Calculated properties

compound & symmetry & case & functional & remark & workfunction [eV] \\
\hline
GaSBr & - & point defect As_S in a sheet, with 8.33% arsenic & DFT-PBEsol & doubtful & 6.05 \\
CSi3 & R3m, rhombohedral & (11-20) face, 6.6 Å thick film & DFT-PBEsol & - & 4.81 \\